DFT results

ωB97M-V//ωB97X-D3(BJ) predicts that gaseous SiClI2 (name: chlorodiiodosilyl radical) has a contribution of iodine 5p atomic orbitals to the molecular orbital holding the excess electron in the relaxed anion of 39 %, a contribution of silicon 3p atomic orbitals to the molecular orbital holding the excess electron in the relaxed anion of 26 %, a contribution of silicon 3s atomic orbitals to the molecular orbital holding the excess electron in the relaxed anion of 25 %, a contribution of chlorine 3p atomic orbitals to the molecular orbital holding the excess electron in the relaxed anion of 9 % and an RMS radius of the excess-electron orbital in the relaxed anion of 2.3 Å.

ωB97M-V//ωB97X-D3(BJ) predicts that gaseous IF (name: iodine monofluoride) has a contribution of iodine 5p atomic orbitals to the molecular orbital holding the excess electron in the relaxed anion of 70 %, a contribution of fluorine 2p atomic orbitals to the molecular orbital holding the excess electron in the relaxed anion of 25 % and an RMS radius of the excess-electron orbital in the relaxed anion of 1.8 Å.

ωB97M-V//ωB97X-D3(BJ) gives gaseous GaI3 (name: gallium triiodide) a contribution of iodine 5p atomic orbitals to the molecular orbital holding the excess electron in the relaxed anion of 45 %, a contribution of gallium 4s atomic orbitals to the molecular orbital holding the excess electron in the relaxed anion of 30 %, a contribution of gallium 4p atomic orbitals to the molecular orbital holding the excess electron in the relaxed anion of 19 %, a weight of the relaxed anion's excess-electron orbital outside the span of the occupied free-atom shells of 6 % and an RMS radius of the excess-electron orbital in the relaxed anion of 2.5 Å.

ωB97M-V//ωB97X-D3(BJ) predicts that gaseous GeHI3 (name: triiodogermane) has a contribution of iodine 5p atomic orbitals to the molecular orbital holding the excess electron in the relaxed anion of 58 %, a contribution of germanium 4s atomic orbitals to the molecular orbital holding the excess electron in the relaxed anion of 24 %, a contribution of germanium 4p atomic orbitals to the molecular orbital holding the excess electron in the relaxed anion of 13 % and an RMS radius of the excess-electron orbital in the relaxed anion of 2.8 Å.

ωB97M-V//ωB97X-D3(BJ) gives gaseous SiFI2 (name: fluorodiiodosilyl radical) a contribution of iodine 5p atomic orbitals to the molecular orbital holding the excess electron in the relaxed anion of 44 %, a contribution of silicon 3s atomic orbitals to the molecular orbital holding the excess electron in the relaxed anion of 25 %, a contribution of silicon 3p atomic orbitals to the molecular orbital holding the excess electron in the relaxed anion of 25 %, a contribution of fluorine 2p atomic orbitals to the molecular orbital holding the excess electron in the relaxed anion of 4 % and an RMS radius of the excess-electron orbital in the relaxed anion of 2.3 Å.

ωB97M-V//ωB97X-D3(BJ) predicts that gaseous SnClI3 (name: chlorotriiodotin) has a contribution of iodine 5p atomic orbitals to the molecular orbital holding the excess electron in the relaxed anion of 57 %, a contribution of tin 5s atomic orbitals to the molecular orbital holding the excess electron in the relaxed anion of 31 %, a contribution of chlorine 3p atomic orbitals to the molecular orbital holding the excess electron in the relaxed anion of 4 % and an RMS radius of the excess-electron orbital in the relaxed anion of 2.9 Å.

ωB97M-V//ωB97X-D3(BJ) predicts that gaseous GeOI (name: iodooxogermanium) has a contribution of iodine 5p atomic orbitals to the molecular orbital holding the excess electron in the relaxed anion of 46 %, a contribution of oxygen 2p atomic orbitals to the molecular orbital holding the excess electron in the relaxed anion of 30 %, a contribution of germanium 4s atomic orbitals to the molecular orbital holding the excess electron in the relaxed anion of 13 %, a contribution of germanium 4p atomic orbitals to the molecular orbital holding the excess electron in the relaxed anion of 8 % and an RMS radius of the excess-electron orbital in the relaxed anion of 2.3 Å.

ωB97M-V//ωB97X-D3(BJ) gives gaseous C2F3I (name: trifluoroiodoethylene) a contribution of iodine 5p atomic orbitals to the molecular orbital holding the excess electron in the relaxed anion of 51 %, a contribution of carbon 2p atomic orbitals to the molecular orbital holding the excess electron in the relaxed anion of 22 %, a contribution of carbon 2s atomic orbitals to the molecular orbital holding the excess electron in the relaxed anion of 15 %, a contribution of fluorine 2p atomic orbitals to the molecular orbital holding the excess electron in the relaxed anion of 6 %, a weight of the relaxed anion's excess-electron orbital outside the span of the occupied free-atom shells of 5 % and an RMS radius of the excess-electron orbital in the relaxed anion of 2.0 Å.

ωB97M-V//ωB97X-D3(BJ) gives gaseous n-C3F7I (name: heptafluoro-1-iodopropane) a contribution of iodine 5p atomic orbitals to the molecular orbital holding the excess electron in the relaxed anion of 61 %, a contribution of carbon 2p atomic orbitals to the molecular orbital holding the excess electron in the relaxed anion of 20 %, a contribution of carbon 2s atomic orbitals to the molecular orbital holding the excess electron in the relaxed anion of 9 %, a contribution of fluorine 2p atomic orbitals to the molecular orbital holding the excess electron in the relaxed anion of 6 % and an RMS radius of the excess-electron orbital in the relaxed anion of 2.0 Å.

ωB97M-V//ωB97X-D3(BJ) gives gaseous GaClI (name: chloroiodogallium) a contribution of iodine 5p atomic orbitals to the molecular orbital holding the excess electron in the relaxed anion of 38 %, a contribution of gallium 4s atomic orbitals to the molecular orbital holding the excess electron in the relaxed anion of 33 %, a contribution of gallium 4p atomic orbitals to the molecular orbital holding the excess electron in the relaxed anion of 13 %, a contribution of chlorine 3p atomic orbitals to the molecular orbital holding the excess electron in the relaxed anion of 13 % and an RMS radius of the excess-electron orbital in the relaxed anion of 2.4 Å.

ωB97M-V//ωB97X-D3(BJ) gives gaseous PdI2 (name: palladium diiodide) a contribution of iodine 5p atomic orbitals to the molecular orbital holding the excess electron in the relaxed anion of 69 %, a contribution of palladium 4d atomic orbitals to the molecular orbital holding the excess electron in the relaxed anion of 30 % and an RMS radius of the excess-electron orbital in the relaxed anion of 2.6 Å.